Calculated properties

Crystal  Space group  System  Method  Remark  Result
polar orthorhombic (Pca21) Hf0.5Zr0.5O2 with Ce on 6.25% of the cation sites  -  (001) film at -2% biaxial strain, one quasi-random Hf15Zr15Ce2O64 cell, uniform polarization reversal with oxygen crossing the cation planes, through Pbcm  DFT-PBEsol  not checked against measurements  ferroelectric switching barrier 127.5 meV per formula unit; relative energy of the reversed state (initial state = 0, dopants not redistributed) -0.2 meV per formula unit; half of the polarisation reversal 2P_s along the c-axis 67.9 μC/cm²
gaseous VI4⁺  -  singlet, cation of: vanadium tetraiodide  B2GP-PLYP-D3(BJ)//ωB97X-D3(BJ)  -  S–T gap E_triplet − E_singlet (without ZPVE) 1.98 eV
diamond cubic Si  Fd3̄m  substitutional O dopant (OSi), spin-1/2 defect with net charge -1, off-site O in a vacancy-interstitial-type geometry  DFT (r2SCAN)  -  distance of the oxygen atom from its nominal lattice position 1.11 angstrom
an isolated pair of neutral Cs and Pb atoms  -  lowest electronic state found, head-on collision, by centre-of-mass energy  scalar-relativistic MP2  not checked against measurements  distance of closest approach r_0 at E = 300 eV 1.066 angstrom; distance of closest approach r_0 at E = 1000 eV 0.796 angstrom; distance of closest approach r_0 at E = 3000 eV 0.582 angstrom
isolated slab with 6 metal-atom layers built from bulk P42/nmc ZrO₂ in the (001) orientation  -  Miller indices based on a 3.6 × 3.6 × 5.2 Å unit cell, relaxed in-plane lattice constants, areas taken before relaxation, unpassivated  r²SCAN+rVV10  not checked against measurements; the film left that phase as it relaxed, and what it became depends on the search; the k-mesh can miss a band edge  VBM depth below the mean vacuum level of the two faces 8.32 eV; mean of the top- and bottom-surface EAs 3.90 eV; theoretical bandgap (counting any surface states) 4.4 eV
LaRh₃  P6₃/mmc  relaxed using the r2SCAN functional  DFT (r2SCAN)  -  ρλ along the a axis at constant λ 12.5 ×10⁻¹⁶ Ω m²; ρλ along the c axis at constant λ 14.9 ×10⁻¹⁶ Ω m²; resistivity-mean free path product ρλ in the constant-λ approximation (from the orientationally averaged conductivity) 13.2 ×10⁻¹⁶ Ω m²
antipolar orthorhombic (Pbca) Hf0.5Zr0.5O2 with Ca on 3.12% of the cation sites and compensating vacancies on 1.56% of the O sites  -  stress-free, one quasi-random Zr16Hf15CaO63 cell  r²SCAN+rVV10  not checked against measurements  theoretical bandgap (counting any defect levels) 4.3 eV
Si–C bond scission by water in the low-k SiOCH cluster model SiF₃–CH₃ under aqueous conditions  -  microsolvated by 2 additional waters, in pure water, associative channel  LC-ωPBE-D3(BJ)/SMD//B3LYP-D4  this method missed its lab check; the change with temperature is unreliable  log10 of the per-bond transition state theory rate in s⁻¹ at 80 °C in pure H2O -11.6; log10 of the per-bond transition state theory rate in s⁻¹ at 160 °C in pure H2O -8.8